Computed values

Er4GeTe3 (space group Cmmm); r2SCAN meta-GGA; Drude plasma frequency calculated with r2SCAN 3.57 eV; r2SCAN square-wire resistivity ρ (w = 8 nm, T = 300 K) 48.9 μΩ·cm; Ziman resistivity ρ_e-ph at T = 77 K (r²SCAN) 6.65 μΩ·cm; Drude momentum relaxation time at room temperature calculated with r²SCAN 11.7 fs; temperature coefficient of the phonon-limited resistivity at room temperature in r2SCAN 0.346 % per K; r2SCAN electrical resistivity anisotropy ratio (max/min) 1.14
Y6ScS8 (space group Fm-3m); r2SCAN meta-GGA; Drude plasma frequency calculated with r2SCAN 4.36 eV; r2SCAN square-wire resistivity ρ (w = 8 nm, T = 300 K) 39.7 μΩ·cm; phonon-limited electrical resistivity at 77 K from the Ziman formula 4.48 μΩ·cm; Drude momentum relaxation time at room temperature calculated with r²SCAN 8.6 fs; temperature coefficient of the phonon-limited resistivity at room temperature in r2SCAN 0.367 % per K; r2SCAN electrical resistivity anisotropy ratio (max/min) 1.00